## gas-phase reaction HfCp2Cl2 → HfCp2Cl + Cl
PBE0-D3(BJ) results
Hf-Cl distance to the leaving ligand in the reactant: 2.399 Å
total Wiberg-Mayer bond order to the leaving ligand: 0.89
relaxed force constant of the bond that breaks: 179 N/m
Bader charge on the leaving ligand in the reactant: -0.68 e
electronic dissociation energy to unrelaxed fragments: 495 kJ/mol